| crystal | symmetry | method | energy offset between the first and second valence bands [eV] |
|---|---|---|---|
| TiAuAl | F-43m, #216 | DFT-r2SCAN | 0.00 |
| Ca3GaN3 | R3m, #160 | DFT-r2SCAN | 0.00 |
| Mg2ZnSb2 | P3m1, #156 | DFT-r2SCAN | 0.00 |
| β-LiAsSe2 | - | DFT-r2SCAN | 0.12 |
| Ag3SiF7 | Cm | DFT-r2SCAN | 0.06 |
| CsInSn2F8 | P-1, #2 | DFT-r2SCAN | 0.11 |
| LiIn2AsSe2 | I-4m2, #119 | r²SCAN+rVV10 | 0.00 |
| H2SO4 (sulfuric acid) | C2/c, #15 | r²SCAN+rVV10 | 0.00 |
| SrAl2As2 | P2/m, #10 | DFT-r2SCAN | 0.29 |
| C12H18Br4 | Cc | r²SCAN+rVV10 | 0.00 |
| CsLaZnSe3 | Cmcm, #63 | r²SCAN+rVV10 | 0.00 |
| Ca3P2S8 | P-3m1, #164 | DFT-r2SCAN | 0.33 |